[r2SCAN] low-density amorphous InGaZnO₄ (4.75 g/cm³), O atom (bonded to 2 In and 1 Ga; 2.47 Å from the defect) at interstitial H (charge -1; as a hydroxyl; nearest metals Ga at 2.4 Å, Zn at 2.6 Å, In at 2.8 Å, Zn at 3.3 Å and Zn at 3.4 Å) (remark: not checked against measurements; a learned potential made the glass; metals trap two of the electrons, and in HSE06 such forms are almost never as stable as charge +1; includes a lasting rearrangement of the glass; without the cell's charged background, about 0.2 eV higher per unit of positive charge; with the core hole its sign may differ): initial-state O 1s binding-energy shift (relative to its element's mean in the defect-free film) = -0.63 eV, initial-state O 1s binding-energy shift (relative to the same atom without the defect) = -0.32 eV